First-principles data

compound	space group	system	theory	remark	result
tetragonal YCo2Si2(100) surface	I4/mmm	5.7 Å thick layer	PET-OMat-S (machine-learned potential)	-	E_surf 2.0 J/m²
monoclinic Sc3ZrO	Cm	neutral Zr-site vacancy (V(Zr)) (12-fold site), 30-atom supercell	HSE06	-	density of states N(E) averaged over approximately E_F ± 0.4 eV 0.711 states/eV per atom
triclinic La4AlSbSeS	P-1	-	MACE-MPA-0 (machine-learned potential)	-	Debye temperature derived from elastic moduli 225.8 K
Cs2AgCuO4	Amm2	-	SevenNet-0 (machine-learned potential)	-	lowest q = 0 optical phonon frequency ν_opt (minus sign if imaginary) 49.78 cm⁻¹
tetragonal Ti2FeCoSb2(110) surface	I-42d	8.3 Å thick layer	GAM	-	magnetic moment per atom 0.2 Bohr magnetons per atom
monoclinic LaPd6Cu6	C2/m	neutral Cu-site vacancy (V(Cu)) (site 2 of 2), 26-atom supercell	BEEF-vdW	-	density of states N(E) averaged over approximately E_F ± 0.4 eV 0.324 states/eV per atom
Co4ZnGa3	R-3m	(11-20) surface, 6.0 Å film	HSE06	doubtful: it includes the strain energy of another functional's geometry	E_surf 0.5 J/m²
rhombohedral InSbSe2(11-20) surface	R-3m	18.7 Å thick layer	PBEsol	-	E_surf 0.4 J/m²
Pd3AsSe	C2/m	(001) surface, 12.8 Å film	HSE06	doubtful: it includes the strain energy of another functional's geometry	E_surf 0.5 J/m²
Fe2GeO5	Cmcm	(001) surface, 4.7 Å film	HSE06	-	calculated band gap 0.0 eV
tetragonal ThNiSi(110) surface	I4_1md	10.0 Å thick layer	LDA	-	density of states N(E) averaged over approximately E_F ± 0.2 eV 0.981 states/eV per atom
orthorhombic MnFe2Ni3(010) surface	Amm2	5.2 Å thick layer	r²SCAN	-	workfunction 4.5 eV
tetragonal MnPd4Cu4	I4/mmm	-	PBEsol	without LO-TO splitting	highest phonon wavenumber at q = 0 (without LO–TO splitting) 256 cm⁻¹
tetragonal Mg2SnSiP4	I-4	-	MACE-MPA-0 (machine-learned potential)	without LO-TO splitting	highest phonon wavenumber at q = 0 (without LO–TO splitting) 408 cm⁻¹
orthorhombic CaIrPtSi2	Cmme	Ir-site Ru (Ru(Ir)), 1/6 substitution	r²SCAN	-	length of lattice vector a 5.848 Å; lattice constant b 5.850 Å; c lattice constant 9.942 Å; average of the 4 shortest interatomic distances from the doping site 2.380 Å; volume change per atom 0.129 %
Ni5Al	-	(010) film, about 11 Å thick ({110} on the underlying cubic axes), with Cu for the outermost Ni	PBEsol	-	density of states N(E) averaged over approximately E_F ± 0.2 eV 0.995 states/eV per atom; electron spin polarization in an energy window around E_F -23.18 %; maximum local spin moment 0.270 Bohr magnetons